{"formula": "intermetallic PtZn2Al", "sg": "Pmmn", "xc": "r2SCAN", "nearest neighbours (Pt–Al) [Å]": 2.62, "nearest neighbours (Zn–Zn) [Å]": 2.62}
{"formula": "cobalt manganese oxide (CoMnO4)", "sg": "C2/m", "xc": "r2SCAN+U+rVV10", "nearest neighbours (Co–O) [Å]": 1.87, "nearest neighbours (Mn–O) [Å]": 1.90}
{"formula": "thallium chromium bromide (Tl2CrBr4)", "sg": "I4/mmm", "xc": "r2SCAN+U+rVV10", "nearest neighbours (Cr–Br) [Å]": 2.59, "nearest neighbours (Tl–Br) [Å]": 3.24}
{"formula": "CoSn4Bi", "sg": "C2/c", "xc": "r2SCAN", "nearest neighbours (Co–Sn) [Å]": 2.64, "nearest neighbours (Sn–Bi) [Å]": 3.19}
{"formula": "magnesium nickel germanide (MgNiGe2)", "sg": "P4/nmm", "xc": "r2SCAN", "nearest neighbours (Ni–Ge) [Å]": 2.36, "nearest neighbours (Mg–Ge) [Å]": 2.69}
{"formula": "intermetallic Cs2Pt", "sg": "P63/mmc", "xc": "r2SCAN", "nearest neighbours (Cs–Pt) [Å]": 3.33, "nearest neighbours (Cs–Cs) [Å]": 3.88}
{"formula": "CeNF", "sg": "P4/nmm", "xc": "r2SCAN", "nearest neighbours (Ce–N) [Å]": 2.29, "nearest neighbours (Ce–F) [Å]": 2.58}
{"formula": "rubidium sodium vanadium bromide (Rb2NaVBr6)", "sg": "Fm-3m", "xc": "r2SCAN+U+rVV10", "nearest neighbours (V–Br) [Å]": 2.54, "nearest neighbours (Na–Br) [Å]": 2.82, "nearest neighbours (Rb–Br) [Å]": 3.79}